hybrid DFT (HSE06) predicts that a substitutional niobium impurity at the tungsten site neighboring a hydrogen interstitial in 2H-WS$_2$ (No. 194) (remark: shallow levels aren't counted) has an only stable charge of 0 e.